Simulation summary

According to rMS-RPBEl, a (110)-oriented film of CaP₃ (roughly 11 angstroms thick) has a work function of 3.76 eV.

According to HISS, the (0001) facet of hexagonal Au₂Ga₂Sn (space group P6₃/mmc, No. 194) (film thickness 6.4 Å) (remark: doubtful) has a work function of 4.38 eV.

At the r²SCAN level, the (010) facet of orthorhombic Ba₂Sr₃Pd (space group Immm, No. 71) (film thickness 11.9 Å) shows a work function of 2.45 eV.

According to HSE06, the (110) facet of L21 ScCu₂Ga (film thickness 10.8 Å) has a work function of 3.91 eV.

According to optB88-vdW, the (100) surface of SrAg3Ga (space group I4mm) (9.4 Å film) has a work function of 3.81 eV.

According to r2SCAN+SOC, the (010) facet of monoclinic BaCuSn (space group C2/m, No. 12) (film thickness 8.7 Å) has a work function of 3.26 eV.

At the mBEEF level, the (100) surface of Ta3Mo5 (space group I4/mmm) (11.2 Å film) shows a work function of 4.55 eV.

According to PBEsol, the (001) facet of orthorhombic ScPtAl (space group Pnma, No. 62) (film thickness 7.5 Å) has a work function of 3.69 eV.

According to PBEsol, the (110) facet of tetragonal ordered TaW₀.₂Mo₀.₈ (space group P4/mmm, No. 123) (film thickness 4.5 Å) has a work function of 4.65 eV.

At the HSEsol+SOC level, the (110) facet of tetragonal Zr₂AuAg (space group P4/mmm, No. 123) (film thickness 8.6 Å) shows a work function of 3.76 eV.

At the r²SCAN level, the (101) facet of tetragonal CaLa₂Cu₂O₆ (space group I4/mmm, No. 139) (film thickness 11.1 Å) shows a work function of 4.29 eV.

At the LDA level, the (101̄0) facet of hexagonal Sc₃Ru₂IrAl₃ (space group P6̄2m, No. 189) (film thickness 5.9 Å) shows a work function of 3.95 eV.

At the r2SCAN+SOC level, the (110) facet of tetragonal TiTaMoAl (space group P4mm, No. 99) (film thickness 11.5 Å) shows a work function of 4.80 eV.

At the mTASK level, the (010) facet of monoclinic Sr₂AuIn₃ (space group Cm, No. 8) (film thickness 9.7 Å) shows a work function of 3.13 eV.

At the HSEsol level, the (0001) facet of hexagonal Mg₂CuAl (space group P6₃/mmc, No. 194) (film thickness 12.6 Å) (remark: doubtful) shows a work function of 2.84 eV.

At the PBEsol level, the (101̄0) facet of hexagonal GdPt₂In (space group P6₃/mmc, No. 194) (film thickness 11.8 Å) shows a work function of 3.78 eV.

At the vdW-DF-cx level, the (110) facet of orthorhombic In₆AsSb₅ (space group Amm2, No. 38) (film thickness 8.4 Å) shows a work function of 4.10 eV.

At the r2SCAN+rVV10 level, the (001) facet of tetragonal MnNi₂ (space group I4₁/amd, No. 141) (film thickness 10.8 Å) shows a work function of 4.63 eV.

According to vdW-DF-C09, the (101̄0) facet of hexagonal Mg₃Sc₃CuGe₂ (space group P6̄2m, No. 189) (film thickness 18.1 Å) has a work function of 2.87 eV.

According to HSE06, the (110) facet of cubic LiScPdGe (space group F4̄3m, No. 216) (film thickness 4.4 Å) has a work function of 3.13 eV.

According to rMS-RPBEl, a (010)-oriented film of RuPdO₄ (~10 Å slab cut parallel to {110} of the tetragonal parent structure, with S occupying the outermost O sites) has a work function of 5.70 eV.

According to HSE06, a (100)-oriented film of Ag₄Zn₅ (slab thickness ca. 8 Å, Miller indices {110} in the underlying cubic lattice, Au substitution at the outermost Ag positions) has a work function of 4.20 eV.

At the r²SCAN level, the (101̄1) facet of rhombohedral Co₃Sn₄ (space group R3̄m, No. 166) (film thickness 10.3 Å) shows a work function of 4.40 eV.

At the r²SCAN level, the (110) facet of tetragonal Mg₃Pd₂In (space group P4/mmm, No. 123) (film thickness 4.4 Å) shows a work function of 3.97 eV.